NbCo2Ni (P4/mmm) by a learned potential, which relaxed it where DFT didn't => volume V from ML-potential-only geometry optimization 11.96 Å³/atom, MLFF formation energy at the MLFF-optimized geometry -0.173 eV per atom, MLIP E_hull (MLIP-relaxed structure) 23 meV per atom